## magnesium nickel oxide (Mg6NiO8) (space group Fm-3m), neutral Li(i) center, 60-atom simulation cell
optB86b-vdW+U results
total magnetic moment per cell: 1 μB
largest atomic spin magnetic moment: 1.015 μB

## A15 Nb3Pt (space group Pm-3n), V substituting for Pt, 1 in 8
r²SCAN+rVV10 results
substitution energy E_sub: 1.11 eV

## AlB2N2P(100) surface (space group I-4m2), 5.9 Å slab
PBEsol results
remark: doubtful: the cells may differ in a second way, such as a distortion that only some of them made, so their differences needn't come from the stated change
ionization energy: 4.64 eV

## MgZn3S2Te2 (space group Pm)
r²SCAN results
volume per atom: 24.6 Å³ per atom

## Ti3Nb3Ir2 intermetallic (space group Pmm2), neutral Vac(Ti) center (site 2 of 2), 32-atom simulation cell
HSE12s results
density of states within about 0.4 eV of the Fermi energy: 0.684 states/eV per atom

## ScNa2O6I(11-20) surface (space group R-3), 8.2 Å slab
PBEsol results
calculated minimum direct band gap: 0.755 eV

## Ni3GeSi2, (001) film, about 8 Å thick ({101} on the underlying tetragonal axes), with Pd for the outermost Ni
HSE06 results
work function φ: 4.45 eV

## CaCu2In (space group Pmma), (001) surface, 21.5 Å film
PBEsol results
work function φ: 3.54 eV

## Heusler Pd2MgSb(110) surface, 11.4 Å slab
PBEsol results
surface energy per unit area: 0.86 J/m2

## CuZrF6 (space group C2/m)
PBEsol results
volume per atom: 16.0 Å³ per atom

## ytterbium dibromide(001) surface (space group Pbcn), 10.8 Å slab
HSE12s results
remark: doubtful: it includes the strain energy of another functional's geometry
surface energy per unit area: 0.26 J/m2

## strontium copper nickel phosphide (SrCuNiP2) (space group I-4m2)
SevenNet-l3i5 (machine-learned potential) results
K0: 72 GPa

## La2MgGeO6 (space group R-3), Sn(Mg) center, substituted fraction x = 1/4
HSE06 results
cell length a: 5.632 angstrom
length of lattice vector c: 13.38 angstrom
average distance from the dopant site to its 6 nearest neighbors: 2.292 angstrom
ΔV/V (per-atom volumes): 5.000 %

## GaAl2P2Sb (space group Cm)
HSE06 results
calculated minimum direct band gap: 1.438 eV

## barium copper bismuth selenide (BaCuBiSe3) (space group P21/m), (010)-oriented surface, 10.4 Å slab
HSEsol results
ionization energy: 4.76 eV

## InMgSiN3 (space group Cc), Ge(Si) center, substituted fraction x = 1/8
RS-DDH results
calculated maximum gap around the Fermi energy: 3.606 eV
calculated energy of the lowest unoccupied state relative to the highest occupied state: 3.606 eV